First-principles data

formula  space group  system  functional  result
PdAl  P213  -  AM05  volume 14.2 Å³/atom
cubic FrCdI3  Pm-3m  -  PET-MAD-S 1.6 (machine-learned potential)  bulk modulus 21 GPa
orthorhombic molybdenum  Fddd  -  OFR2  density of states within about 0.2 eV of the Fermi level 0.729 states/eV per atom; mean Fermi velocity 5.079 10⁵ m/s
monoclinic lithium platinate  C2/m  uniaxially strained by +2.25% along [100]  r²SCAN  longest distance from Pt to its first shell of neighbours 2.038 Å; mean transverse strain -0.644 %